First-principles data

single Zr atom on freestanding pristine monolayer MoTe2 in the 1H phase, at its energetically most favourable site by r2SCAN+rVV10 -> distance from the sheet's mid-plane 0.00 Å, Bader charge of Zr 1.50 e, Hirshfeld moment of Zr 0.00 μB, net spin moment 0 μB, shortest Zr-Mo distance 2.61 Å, shortest Zr-Te distance 2.73 Å
single Bi atom on freestanding 1H-TaS2 monolayer with an S divacancy formed by removing the top and bottom S atoms of one column, transition-state structure for through-plane migration across the sheet by rev-vdW-DF2 -> distance from the sheet's mid-plane 0.19 Å, Bader charge of Bi -0.37 e, Hirshfeld moment of Bi 0.00 μB, net spin moment 0 μB, shortest Bi-Ta distance 2.63 Å, deformation energy of the sheet 2.47 eV